{"formula": "IrRu3V4", "sg": "#47", "xc": "DFT-r2SCAN", "C_abs/V of a small sphere in water (400–700 nm) [μm²/μm³]": 7.8, "C_abs/V of a small sphere in water (700–1350 nm) [μm²/μm³]": 4.4}